{"formula": "wurtzite zinc(II) oxide", "sg": "P6₃mc", "case": "copper atom occupying a zinc lattice site next to a zinc vacancy defect, charge -2, spin 1/2, about Cs symmetry, nucleus: O with 3 Zn at 1.95 to 1.96 Å and 1 Cu at 2.08 Å, 2.08 Å from the atom with the most spin, mean of 2 alike", "xc": "HSE06", "¹⁷O principal hyperfine coupling constant (smallest in magnitude) [MHz]": -16.1, "oxygen-17 hyperfine interaction tensor eigenvalue with the middle absolute value [MHz]": -16.3, "¹⁷O principal hyperfine coupling constant (largest in magnitude) [MHz]": -37.8, "core-polarization contribution to the ¹⁷O isotropic hyperfine coupling constant [MHz]": 5.23}